Simulation summary

| Formula | Symmetry | System | Functional | Remark | Substitution energy [eV] |
|---|---|---|---|---|---|
| MgPb2Se3 | P-3m1 | Br substituting for Se (site 3 of 4), 1 in 18 | WC | doubtful: it includes the strain energy of another functional's geometry | -0.02 |
| Hf2Zr3C5 | C2/m | O substituting for C (next to 4 Hf and 2 Zr), 1 in 15 | r²SCAN | doubtful | -4.38 |